Calculated properties

| formula | symmetry | method | shear modulus [GPa] | Young's modulus [GPa] |
|---|---|---|---|---|
| Rb₂AgErCl₆ | Fm3̄m, No. 225 | r2SCAN+rVV10 | 11 | 31 |
| Co₂B | I4/mcm, No. 140 | r2SCAN+rVV10 | 136 | 352 |
| Sr₂AgHg | Amm2, No. 38 | r2SCAN+rVV10 | 13 | 34 |
| La₂Rh₄SnSb₃ | P4̄m2, No. 115 | r2SCAN | 41 | 110 |
| Hf₆Zr₃O | Cmc2₁, No. 36 | r2SCAN | 67 | 170 |
| ZrB | R-3m | r2SCAN+D4 | 93 | 235 |
| LaNiAs | P6₃/mmc, No. 194 | r2SCAN+rVV10 | 47 | 122 |
| GeTe₂ | P3̄m1, No. 164 | r2SCAN+rVV10 | 10 | 28 |
| Cu12AuO4(PO4)3 | Cm | r2SCAN | 17 | 48 |
| Ti₃Al₇ | C2/m, No. 12 | r2SCAN | 87 | 210 |
| K2UOS3 | Immm | r2SCAN | 18 | 47 |
| KSbS2 | C2/c | r2SCAN | 9 | 24 |